{"formula": "trigonal SnGeAsP", "sg": "P3m1, no. 156", "xc": "r2SCAN+rVV10", "shortest Sn–P bond length [Å]": 2.51, "shortest Ge–P bond length [Å]": 2.52, "shortest Sn–As bond length [Å]": 2.62}
{"formula": "cubic MgCd3Se4", "sg": "P-43m, no. 215", "xc": "r2SCAN+rVV10", "shortest Mg–Se bond length [Å]": 2.57, "shortest Cd–Se bond length [Å]": 2.64}
{"formula": "monoclinic AuSBr", "sg": "P21/c, no. 14", "xc": "r2SCAN+rVV10", "shortest Au–S bond length [Å]": 2.36, "shortest Au–Br bond length [Å]": 2.48}
{"formula": "GaAl2Te3", "sg": "C2/m", "xc": "r2SCAN+rVV10", "shortest Ga–Al bond length [Å]": 2.47, "shortest Al–Al distance [Å]": 2.55, "shortest Al–Te bond length [Å]": 2.65}